Simulation summary

| compound | symmetry | system | expt. | functional | CBM depth below vacuum [eV] |
|---|---|---|---|---|---|
| CdHgZn3S5 | R3m | (11-20) face, 5.9 Å slab | - | PBEsol | 4.13 |
| CuGaSSe | P3m1 | (11-20) face, 5.9 Å slab | - | PBE | 4.44 |
| ordered Sn0.5Ge0.5Te | Cm | (0 1 0) face, 6.4 Å slab | - | revPBE | 3.93 |
| chalcopyrite CuGaSe2 | I-42d | (110) surface, 11.9 Å film | CuGaSe2 (I-42d): electron affinity = 4 eV | PBEsol | 4.25 |